Calculated properties

InPdZr₆ in Pm3̄, no. 200, Zn_In center, 1 in 4 by r²SCAN+SOC → substitution energy 0.7 eV
ordered NbS₀.₅Se₁.₅ in P6̄m2, no. 187, Va_S⁰ center, 36-atom cell, from the pure elements by rVV10 → defect formation energy 2.2 eV
ZnCaSr₄ (110) in P4/mmm, no. 123, 11.1 Å film by WC → work function 2.6 eV
Al₈P₅BiAs₂ in Pm, no. 6 by MACE-MPA-0 (machine-learned potential) → volume 22 Å³/atom
Hf₂ScB₆ in P3̄1m, no. 162, Zr_Hf center, 1 in 12 by DFT (r2SCAN) → substitution energy 0.1 eV
CoNi2Zn in R-3m by hybrid DFT (HSE06) (remark: doubtful: it includes the strain energy of another functional's geometry) → energy of formation 0.0 eV/atom
PtTe2 in P-3m1, Cd substituting for Pt, 1 in 9 by DFT (LDA) → density of states within about 0.4 eV of the Fermi level 0.435 states/eV per atom
TiSnSrBaO₆ in F4̄3m, no. 216 by DFT-PBEsol → density 6.254 g/cm³, mean distance to the nearest neighbour 2.144 Å, lattice constant a 8.030 Å, mean distance from Ba to its 12 nearest neighbours 2.840 Å, mean distance from Sr to its 12 nearest neighbours 2.840 Å
In₂B₂As₃Sb (010) in Cm, no. 8, 9.3 Å film by DFT-PBEsol → calculated smallest direct gap 0.428 eV
Al₃In₃NP₅ in P3m1, no. 156 by optB86b-vdW (remark: doubtful: it includes the strain energy of another functional's geometry) → energy of formation -0.3 eV/atom
MgMoN2 in P63/mmc, W substituting for Mo, 1 in 8 by DFT-PBEsol → substitution energy -0.1 eV
BaZnOS (barium zinc oxysulfide) in Pca2₁, no. 29, (100) face, 6.2 Å film by hybrid DFT (HSE06) → surface energy 0.3 J/m2
Ba₄PBiO (100) in I4mm, no. 107, 7.7 Å film by r²SCAN+rVV10 (remark: doubtful: it includes the strain energy of another functional's geometry) → surface energy 0.7 J/m2
Ag₅In₃ in Amm2, no. 38 by DFT-PBEsol → density of states within about 0.4 eV of the Fermi level 0.263 states/eV per atom, energy of mixing from Ag and In in the P63/mmc structure -55.17 meV/atom
PdCrP (101̄0) in P6̄2m, no. 189, 5.5 Å film by DFT (r2SCAN) → surface energy 1.4 J/m2
IrCaSr₃O₆ in R3̄c, no. 167, S_O center, 1 in 24 by GW (G0W0@r²SCAN) → calculated widest gap near the Fermi level 2.181 eV
CoIrHfSc in F4̄3m, no. 216 by DFT-PBEsol → lowest optical phonon at the zone centre (negative if imaginary) 146.0 cm⁻¹
YHf2Zn6 in P6/mmm, neutral Zn-on-Hf antisite, 27-atom cell, from the pure elements by DFT (LDA) (remark: doubtful: it includes the strain energy of another functional's geometry) → defect formation energy 1.7 eV
Ga₈RhIr₅La₄Mg₂ in I4̄2m, no. 121 by PET-OMAD-S (machine-learned potential) → energy of formation -0.6 eV/atom
Fe₂ThGe₂ (101) in I4/mmm, no. 139, 3.8 Å film by DFT (r2SCAN) → density of states within about 0.2 eV of the Fermi level 0.489 states/eV per atom, spin polarisation near the Fermi level -23.13 %, largest spin moment on one atom 2.585 μB
AlPdCoSc (110) in F4̄3m, no. 216, 4.3 Å film by mBEEF → calculated band gap 0.0 eV
Pt₂YLa (110) in Amm2, no. 38, 10.2 Å film by WC (remark: doubtful: it includes the strain energy of another functional's geometry) → surface energy 1.1 J/m2
Mo₆BaTe₆ in P6̄, no. 174, Sb_Mo center (site 1 of 2), 1 in 12 by DFT-PBEsol (remark: doubtful: the moment doesn't fit the electron count, so bands are partly filled on this k-mesh) → net spin moment of the cell 0.847 μB, largest spin moment on one atom 0.106 μB
BaWO₄ (barium tungsten oxide) in C2/c, no. 15, P_O center, 1 in 16 by hybrid DFT (HSE06) → lattice constant a 5.731 Å, lattice constant c 13.12 Å, mean distance from the doped site to its nearest neighbour 2.270 Å, change in volume per atom 5.713 %
TiSn2TaSe3S5 in Pm by r²SCAN+D3(BJ) → volume 23 Å³/atom
InCu₃Au (001) in Imma, no. 74, 19.1 Å film by DFT-PBEsol → surface energy 1.4 J/m2
orthorhombic lanthanum gallium oxide in Pnma, no. 62, S_O center (site 2 of 2), 1 in 24 by DFT (r2SCAN) → lattice constant a 5.583 Å, lattice constant b 7.817 Å, lattice constant c 5.596 Å, mean distance from the doped site to its 2 nearest neighbours 2.221 Å, change in volume per atom 3.251 %
Ta2MoMnRu2 in I4mm by DFT-PBEsol → density of states within about 0.4 eV of the Fermi level 0.900 states/eV per atom, shear modulus (Hill average) 89.31 GPa, Young's modulus (Hill average) 241.1 GPa, Poisson's ratio (Hill average) 0.350, longitudinal speed of sound in a polycrystal 5.351 km/s, transverse speed of sound in a polycrystal 2.572 km/s
RuTi₂HfO₈ in Pmmm, no. 47, Zr_Ti center (site 2 of 2), 1 in 6 by r²SCAN+rVV10 (remark: not the ground state) → density of states within about 0.4 eV of the Fermi level 0.121 states/eV per atom, spin polarisation near the Fermi level -97.15 %, net spin moment of the cell 6 μB, largest spin moment on one atom 1.268 μB
WTa₂HfSi₂ in Fmm2, no. 42, Ge_Si center, 1 in 12 by DFT-PBEsol → density of states within about 0.4 eV of the Fermi level 0.608 states/eV per atom
YLi₂RbCl₆ in R3̄, no. 148 by MACE-MPA-0 (machine-learned potential) → energy of formation -2.2 eV/atom
Ga₂Rb₂Se₃S in P1, no. 1 by r²SCAN-L → calculated band gap 2.8 eV